Computed values

HSE06 on r2SCAN geometries run on amorphous Ga-Zn mixed oxide with a molar Ga-to-Zn ratio of 5:1, O atom (bonded to 3 Ga; 3.11 Å from the defect) at an O vacancy (charge 0; the missing O was bonded to 3 Ga; nearest metals Ga at 1.5 Å, Ga at 1.6 Å, Ga at 2.2 Å, Ga at 3.1 Å and Zn at 3.5 Å) (remark: such values missed their lab check; a learned potential made the glass) finished: C_Q(¹⁷O) = 2.50 MHz
HSE06 on r2SCAN geometries run on amorphous Ga-Zn oxide (Ga:Zn = 1:1), O atom (bonded to 2 Ga and 1 Zn; 2.85 Å from the defect) at interstitial H (charge -1; as H on metal; nearest metals Zn at 1.7 Å, Zn at 1.7 Å, Zn at 3.2 Å, Ga at 3.3 Å and Ga at 3.3 Å) (remark: such values missed their lab check; a learned potential made the glass; usually not the lowest form at this charge) finished: C_Q(¹⁷O) = 5.88 MHz
LAK on r2SCAN geometries run on amorphous Ga2O3, O atom (bonded to 3 Ga; 3.43 Å from the defect) (the lower in coupling of 2 such) at interstitial H (charge -1; as H on metal; nearest metals Ga at 1.7 Å, Ga at 1.8 Å, Ga at 2.6 Å, Ga at 2.9 Å and Ga at 3.2 Å) (remark: such values missed their lab check; a learned potential made the glass; usually not the lowest form at this charge) finished: C_Q(¹⁷O) = 3.79 MHz
LAK on r2SCAN geometries run on amorphous In-Ga-Zn oxide (In:Ga:Zn = 5:1:3), O atom (bonded to 3 In and 1 Zn; 2.88 Å from the defect) at an O vacancy (charge 0; the missing O was bonded to 1 In, 1 Ga and 1 Zn; nearest metals Ga at 1.4 Å, Zn at 1.6 Å, In at 2.1 Å, Zn at 3.3 Å and Zn at 3.4 Å) (remark: such values missed their lab check; a learned potential made the glass) finished: C_Q(¹⁷O) = 1.91 MHz
DFT-r2SCAN run on amorphous In-Ga-Zn oxide (In:Ga:Zn = 4:1:1), O atom (bonded to 3 In and 1 Zn; 3.55 Å from the defect) at an O vacancy (charge +2; the missing O was bonded to 2 In and 1 Ga; nearest metals In at 2.0 Å, Ga at 2.1 Å, In at 2.7 Å, Zn at 3.1 Å and Ga at 3.1 Å) (remark: such values missed their lab check; a learned potential made the glass) finished: C_Q(¹⁷O) = -2.99 MHz, ηQ = 0.68
LAK on r2SCAN geometries run on amorphous Ga-Zn mixed oxide with a molar Ga-to-Zn ratio of 1:2, O atom (bonded to 4 Zn; 2.70 Å from the defect) at an O vacancy holding one H (charge -1; as H on metal; the missing O was bonded to 1 Ga and 3 Zn; nearest metals Ga at 1.8 Å, Zn at 2.1 Å, Zn at 2.2 Å, Zn at 2.8 Å and Zn at 3.2 Å) (remark: such values missed their lab check; a learned potential made the glass; metals trap two of the electrons, and in HSE06 such forms are almost never as stable as charge +1) finished: C_Q(¹⁷O) = -2.49 MHz
LAK on r2SCAN geometries run on amorphous In-Zn mixed oxide with a molar In-to-Zn ratio of 5:1, O atom (bonded to 2 In and 2 Zn; to 3 In and 1 Zn without the defect; 3.54 Å from the defect) at interstitial H (charge -1; as a hydroxyl; nearest metals In at 2.5 Å, In at 2.6 Å, In at 2.6 Å, In at 2.8 Å and In at 2.9 Å) (remark: such values missed their lab check; a learned potential made the glass; it may ionize in a larger cell; metals trap two of the electrons, and in HSE06 such forms are almost never as stable as charge +1; the sign means little, as η is near 1) finished: C_Q(¹⁷O) = -2.96 MHz
DFT-r2SCAN run on amorphous Ga-Zn mixed oxide with a molar Ga-to-Zn ratio of 2:1, O atom (bonded to 3 Ga; 3.03 Å from the defect) at interstitial H (charge +1; as a hydroxyl; nearest metals Ga at 2.3 Å, Zn at 2.5 Å, Zn at 2.5 Å, Ga at 2.9 Å and Ga at 3.1 Å) (remark: such values missed their lab check; a learned potential made the glass) finished: C_Q(¹⁷O) = 5.22 MHz, ηQ = 0.45
LAK on r2SCAN geometries run on amorphous Ga-Zn mixed oxide with a molar Ga-to-Zn ratio of 1:5, O atom (bonded to 2 Ga and 1 Zn; 2.82 Å from the defect) at an O vacancy holding one H (charge +1; as H on metal; the missing O was bonded to 1 Ga and 3 Zn; nearest metals Ga at 1.8 Å, Zn at 2.1 Å, Zn at 2.6 Å, Zn at 2.8 Å and Ga at 3.2 Å) (remark: such values missed their lab check; a learned potential made the glass) finished: C_Q(¹⁷O) = 4.63 MHz
LAK on r2SCAN geometries run on amorphous In-Ga oxide (In:Ga = 1:2), O atom (bonded to 1 In and 2 Ga; 3.10 Å from the defect) at an O vacancy (charge +2; the missing O was bonded to 3 Ga; nearest metals Ga at 1.8 Å, Ga at 2.1 Å, Ga at 2.8 Å, In at 3.1 Å and Ga at 3.5 Å) (remark: such values missed their lab check; a learned potential made the glass) finished: C_Q(¹⁷O) = 5.37 MHz
LAK on r2SCAN geometries run on amorphous In-Ga-Zn oxide (In:Ga:Zn = 1:3:2), O atom (bonded to 2 Ga and 1 Zn; 2.82 Å from the defect) at interstitial H (charge +1; as a hydroxyl; nearest metals Ga at 2.3 Å, Zn at 2.4 Å, Zn at 2.4 Å, Ga at 2.7 Å and Zn at 2.7 Å) (remark: such values missed their lab check; a learned potential made the glass) finished: C_Q(¹⁷O) = 3.90 MHz
LAK on r2SCAN geometries run on amorphous In-Ga mixed oxide with a molar In-to-Ga ratio of 1:5, O atom (bonded to 3 Ga; 3.08 Å from the defect) at interstitial H (charge -1; as a hydroxyl; nearest metals Ga at 2.2 Å, Ga at 2.3 Å, Ga at 2.3 Å, Ga at 2.6 Å and Ga at 2.7 Å) (remark: such values missed their lab check; a learned potential made the glass; metals trap two of the electrons, and in HSE06 such forms are almost never as stable as charge +1; includes a lasting rearrangement of the glass) finished: C_Q(¹⁷O) = 4.02 MHz